First-principles data

formula; space group; system; theory; remark; result
ZrO2 in the tetragonal P42/nmc structure with Bi replacing 12.5% of the cations, charge-balanced by vacancies on 3.12% of the O sites; -; fully relaxed, single Zr28Bi4O62 SQS; r²SCAN+rVV10; -; "effective coordination number of Bi 5.8; mean bond length of Bi 2.298 Å; effective coordination number of Zr 6.6; mean bond length of Zr 2.151 Å; effective coordination number of O 3.3; mean bond length of O 2.161 Å"
dysprosium-doped ZrO2, antipolar orthorhombic phase (Pbca), 18.8% of cation sites doped, 4.69% of oxygen sites vacant as compensation; -; fully relaxed, single Zr26Dy6O61 SQS; HSE06 on r²SCAN+rVV10 geometries; "not checked against measurements; the polar phase is strongly distorted; a more distorted form of the stress-free polar phase is lower; the antipolar phase is strongly distorted; a more distorted form of the stress-free antipolar phase is lower; 4f levels left out"; "highest filled level relative to the polar Pca21 phase's (aligned at the anions) -0.01 eV; lowest empty level relative to the polar Pca21 phase's (aligned at the anions) -0.04 eV"
bare (100) face of TiN; -; "reaction [C2H5O]* + Hf(NMe2)4 → NMe2* + [C2H5O]Hf(NMe2)3 (Hf(NMe2)4 = tetrakis(dimethylamido)hafnium) at a full inhibitor layer of ethanol (bound by EtOH → C2H5O* + ½ H2; 6.7 per nm²), less one molecule per cell,, 1.78 nm² supercell, gas pressure 10 Pa"; transition-state theory on r²SCAN+rVV10; "not checked against measurements; other bonds change too; with estimated vibrations"; log10 of the reverse rate constant in s⁻¹ (250 °C) -5.0
clean W(110) surface; -; "reaction HfCp(OMe)3 → C8H13HfO3* + H* (by C-H scission; HfCp(OMe)3 = (cyclopentadienyl)trimethoxohafnium) at a full inhibitor layer of (dimethylamino)trimethylsilane (bound by SiMe3(NMe2) → SiC5H14N* + ½ H2; 2.0 per nm²), less one molecule per cell,, 1.48 nm² periodic slab model"; optB88-vdW//r²SCAN+rVV10; not checked against measurements; "transition-state energy (relative to the separated reactants) -1.79 eV; activation barrier (from the adsorbed state) 1.11 eV; shift of the transition-state energy by the inhibitor (inhibited less uninhibited surface, each at its best site) 0.65 eV"
initially bare β-Si3N4(10-10), after replacing 4.5 N per nm² by 3 Cl each; -; reaction N(surface) + 3/2 Cl2(g) → 3 Cl(surface) + 1/2 N2(g), 1.32 nm² cell; r²SCAN+rVV10; "not checked against measurements; a rebuilt layer, which a real surface needn't reach"; mean reaction energy (from zero up to this coverage) -5.98 eV
gas-phase reaction CdMe2 → CdMe + Me; -; -; CCSD(T)//PBE0-D3(BJ); the same calculation in ωB97M-V missed its lab check; bond dissociation enthalpy at 298 K 263.6 kJ/mol
4H-SiC; P6_3mc; H_i-C_Si associate, 4H polytype, charge -1, Cs symmetry, local vibrational mode: the 3rd highest of 3, a bend or wag of H across its bond to C; PBEsol at r²SCAN's lattice; -; harmonic wavenumber 1286 cm-1
a-InZnO (In:Zn = 1:1); -; "O atom (of a hydroxyl; neighbours In at 2.09 Å (which has 5 O), Zn at 2.21 Å (5 O), In at 2.24 Å (6 O); H at 1.005 Å; 1.0 Å from the defect) at interstitial H (charge +1; as a hydroxyl; nearest metals In at 2.5 Å, In at 2.7 Å, In at 2.7 Å, Zn at 2.8 Å and Zn at 2.9 Å)"; LAK ΔSCF on r²SCAN geometries; "a learned potential made the glass; includes a lasting rearrangement of the glass; without the cell's charged background, about 0.2 eV higher per unit of positive charge"; core-level O 1s binding-energy shift (relative to its element's mean in the defect-free film) 1.58 eV
free pair of neutral scandium and zinc atoms; -; lowest-energy electronic solution found, head-on encounter, energy as E_CM; scalar-relativistic CCSD(T); not checked against measurements; "distance of closest approach (at 1 eV) 2.327 Å; distance of closest approach (at 3 eV) 1.955 Å; distance of closest approach (at 10 eV) 1.576 Å; distance of closest approach (at 30 eV) 1.266 Å; distance of closest approach (at 100 eV) 0.969 Å; distance of closest approach (at 300 eV) 0.725 Å"
pseudomorphic Ru film on the bare MgO(100) surface; -; -; GGA-PBEsol; the same calculation in r2SCAN+rVV10 missed its lab check on wetting; energy per atom to add monolayer 3 from the unstrained bulk metal 0.89 eV
NiCl* + H* → Ni* + HCl* on Ni/Si-terminated NiSi(111); -; -; RPBE//rev-vdW-DF2; -; activation barrier from the separately adsorbed reactants 2.14 eV
amorphous SiO2 surface with an OH density of 4.1 nm⁻²; -; "tetrakis(dimethylamido)hafnium adsorbed on a full inhibitor layer of 2,2,6,6-tetramethyl-3,5-heptanedione (enol) (bound by Hthd + OH* → C11H19O2* + H2O; 1.4 per nm²), 1.45 nm² periodic slab model"; HSE06-D3(BJ)//r²SCAN+rVV10; "not checked against measurements; one patch of a glass that a learned potential made; the reference layer relaxed to a lower form; the slab has a lower form"; molecular adsorption energy (negative if bound) -0.90 eV
gas-phase dissociative ionization e⁻ + HfI(NMe2)2 → HfI(NMe2) + NMe2⁺ + 2 e⁻; -; -; r²SCAN-D4//ωB97X-D3(BJ); "not checked against measurements; a ground state's spin is unsure; the ion is taken intact, though it has a lower isomer"; thermochemical threshold energy at 0 K 12.63 eV
(10-10) surface of AlN with one NH2 group bonded to each outermost aluminum and one hydrogen atom to each outermost nitrogen; -; "band of the bend of NH bonded to three Al (the higher in wavenumber of 2 such; one mode per cell) at the reacting site before the step N-H* + MoO2Cl2 → N-MoO2Cl* + HCl, slab model with a cell area of 0.9 nm²"; r²SCAN+rVV10; -; "harmonic wavenumber 999 cm-1; harmonic wavenumber with D in place of H 764 cm-1"
silicon (100) surface (2×1) whose dimers each carry one hydrogen atom and one NH2 group, with all the groups on the same side of the row; -; "F atom (bonded to Si of the surface; one of 3 alike) of reacted ClF3 (split into Cl (on Si) and 3 × F (on Si)), adsorbate coverage of 0.85 per nm²"; PBEsol ΔSCF on r²SCAN+rVV10 geometries; other products may be lower; core-level F 1s binding energy (from the vacuum level of the adsorbate-free surface, calibrated to one measured line) 689.26 eV
underdense amorphous InGaZnO4 of density 5.24 g/cm³; -; O atom (bonded to 3 In at 2.03 to 2.09 Å), undefected host, quenched structure no. 6; r²SCAN with semicore states; "such values missed their lab check; a learned potential made the glass"; quadrupole coupling C_Q of ¹⁷O 5.69 MHz